Simulation summary

compound, space group, method, result
C7H5AgN4, P21/c, r2SCAN+rVV10, effective electron mass m*e (∥ [101]) 1.4 m_e; me* at 8° from [10−1] 2.4 m_e; electron mass parallel to the b-axis 3.2 m_e
Sr4Pt9Al24, P-1, r²SCAN, Fermi-level DOS including spin-orbit effects 0.30 per eV per atom
BaRuGaP, P4/nmm, r²SCAN, ε2 at 3 eV excluding the intraband (Drude) term 9.1; ε2 at 5 eV excluding the intraband (Drude) term 6.6
RbMnF4, P21/c, r2SCAN+U shifted to the HSE06 gap, static index of refraction (electronic only) 1.55; optical permittivity ε_opt 2.40; index of refraction n for 589 nm light 1.57; optical anisotropy Δn in the long-wavelength limit 0.028; 589 nm birefringence 0.023; Vd 25
CrCoRh2, Pmmm, r²SCAN, ωp 4.55 eV; square root of the mean-square Fermi velocity 3.63 ×10⁵ m/s; ρλ 9.22 ×10⁻¹⁶ Ω m²; smallest intraband plasma frequency 4.40 eV; largest principal plasma frequency 4.76 eV; ρ0λ along the best axis 8.45 ×10⁻¹⁶ Ω m²
Gd2Ge2O7, C2/m, r²SCAN, CBM effective mass 0.49 m_e
CaPt3Ga2, P6/mmm, r²SCAN, nearest-neighbour Pt–Ga distance 2.55 Å; nearest-neighbour Ca–Ga distance 3.23 Å
Na2Cu2ThSe4, C2/m, r²SCAN, energy separation between the two highest valence bands 0.40 eV
Sr3Zn3Al8, Immm, r²SCAN, Sr 4d projected DOS at the Fermi level (states/eV per Sr atom) 0.55; Zn 3d projected DOS at the Fermi level (states/eV per Zn atom) 0.013; Al 3p projected DOS at the Fermi level (states/eV per Al atom) 0.27
EuY2Te4, P2/m, r2SCAN+rVV10, transport spin polarization Pt 92 %
C13H10N4, Cc, r2SCAN+rVV10, energy above hull (E_hull) 296 meV/atom; cohesive energy of the solid 5.17 eV/atom; mass per unit volume 1.38 g/cm^3
Co4Pt5, I4/mmm, r²SCAN, C11 384 GPa; C12 139 GPa; C13 200 GPa; C33 335 GPa; C44 132 GPa; C66 62.1 GPa
EuAl3AmO7, Cmm2, r²SCAN, number of electrons in occupied 5d states per Eu atom 0.9; barycentre of the filled part of the Eu 5d band referenced to the Fermi energy -5.20 eV; number of electrons in occupied 4f states per Eu atom 6.7; barycentre of the filled part of the Eu 4f band referenced to the Fermi energy -0.50 eV; number of electrons in occupied 3p states per Al atom 0.7; barycentre of the filled part of the Al 3p band referenced to the Fermi energy -6.15 eV
AsSCl, P21/c, r2SCAN+rVV10, m*h (21° off [101]) 0.90 m_e; m*h (4° off [10−1]) 2.3 m_e; hole mass along the b-axis 4.4 m_e
RuRh5, Cmmm, r²SCAN, nearest-neighbour Ru–Rh distance 2.65 Å; minimum Rh–Rh interatomic distance 2.66 Å
LaGaGe, Cc, r²SCAN, nearest-neighbour Ga–Ge distance 2.45 Å; nearest-neighbour La–Ga distance 3.15 Å